First-principles data

Calculations on the reaction C2H5S* → C2H5* + S* at a full inhibitor layer of diethyl disulfide (bound by Et2S2 → 2 C2H5S*; 2.7 per nm²) on bare W(110) (1.48 nm² cell) with RPBE//r2SCAN+rVV10 (remark: r2SCAN+rVV10 missed its lab check on layers' densities and losses) yield an activation barrier of 0.42 eV.